Simulation summary

SnP3 (space group R-3m), (10-11) surface, 5.4 Å film by PBE+D3 -> electronic DOS in a window of about ±0.2 eV centered on the Fermi energy 0.259 states/eV per atom
AuCu3-type YIn3 (space group No. 221), (111) surface, 10.5 Å thick by rVV10 (remark: doubtful) -> electronic DOS in a window of about ±0.2 eV centered on the Fermi energy 0.549 states/eV per atom
FeB-type hafnium monosilicide, (010) surface, 9.4 Å thick by PW91 (remark: doubtful) -> electronic DOS in a window of about ±0.2 eV centered on the Fermi energy 0.333 states/eV per atom
AuGe2, (311) film, about 8 Å thick, with Al for the outermost Ge by DFT-PBEsol (remark: doubtful) -> electronic DOS in a window of about ±0.2 eV centered on the Fermi energy 0.446 states/eV per atom
orthorhombic Co2NiSi6 (space group No. 71), (100) surface, 5.7 Å thick by DFT-PBEsol -> electronic DOS in a window of about ±0.2 eV centered on the Fermi energy 0.494 states/eV per atom
rhombohedral GeBi2SeTe3 (space group No. 160), two-dimensional (2D) nanosheet, 2L by rev-vdW-DF2 (remark: doubtful: the k-mesh, or the interpolation on it, may be too coarse) -> electronic DOS in a window of about ±0.2 eV centered on the Fermi energy 0.280 states/eV per atom
ZrTiSi2 (space group P21/m) by DFT-PBEsol -> electronic DOS in a window of about ±0.2 eV centered on the Fermi energy 0.307 states/eV per atom
Au2AgSn (space group P-6m2), (11-20) surface, 4.2 Å film by optB88-vdW -> electronic DOS in a window of about ±0.2 eV centered on the Fermi energy 0.480 states/eV per atom